Computed values

Crystal; Space group; Case; Functional; Result
KNaGeO3; Pna21, #33; (110) surface plane, outermost layer Na, subsurface KO; r2SCAN meta-GGA; outward displacement of the outermost Na atoms relative to the slab centre -0.14 angstrom
Zr2PSe2; R-3m, #166; (0001) surface plane, outermost layer Se, subsurface Zr; r2SCAN+rVV10; outward displacement of the outermost Se atoms relative to the slab centre 0.01 angstrom